Simulation summary

Y5SiTe4 (I4/m) / r2SCAN+rVV10 / interband ε2 (3 eV) 6.3 / interband ε2 (5 eV) 8.6
monoclinic NbTe$_4$Ti (C2/m) / r2SCAN+rVV10 / interband ε2 (0.5 eV) 33 / interband ε2 (0.75 eV) 22 / interband ε2 (1 eV) 18 / interband ε2 (1.25 eV) 13 / interband ε2 (1.5 eV) 11 / interband ε2 (2 eV) 6.8